Q: What does DFT (r2SCAN) give for kesterite Cu2ZnSnSe4 in I-4 (+1.5% shear strain between [110] and [001])?
A: The mean NN distance is 2.438 Å, the d_min(Cu–first shell) is 2.409 Å and the largest Cu–ligand distance in the first coordination shell is 2.419 Å.

Q: What does DFT (r2SCAN) give for PbGe2 in P-3m1?
A: The mass density is 6.774 g/cm^3, the mean NN distance is 2.538 Å, the lattice constant a is 4.320 Å, the c-axis lattice parameter is 10.69 Å and the average distance from the Pb site to its 4 nearest neighbors is 2.769 Å.

Q: What does DFT-PBEsol give for Ga5AlN6 in Cmmm (+2% biaxial strain in the (001) plane) (remark: doubtful)?
A: The static dielectric constant ε0 is 84.0.

Task: estimate the DFT (r2SCAN) result for LuYSi2O7 in C2.
Answer: electron effective mass m* 0.52 m0